First-principles data

compound; system; theory; remark; ⁹¹Zr quadrupole coupling constant CQ [MHz]; atomic spin population (Voronoi partitioning) [electrons]
monoclinic O₂Zr; yttrium–aluminum defect pair (Y_{Zr}–Al_{Zr}), charge -1, spin 1/2, about C1 symmetry, nucleus: Zr with 7 O at 2.03 to 2.35 Å, 2.17 Å from the atom with the most spin; PBEsol on HSE06 geometries; this charge is never the stable one; -36.3; -0.013